CuAl(11-20) surface (R-3m), slab thickness = 8.3 Å by PET-OMAD-S (machine-learned potential) => γ_surf 1.4 J m⁻²
LaNaS2(1 1 0) surface (I41/amd), slab thickness = 6.1 Å by DFT (PBEsol) => conduction band minimum below the vacuum level 2.4 eV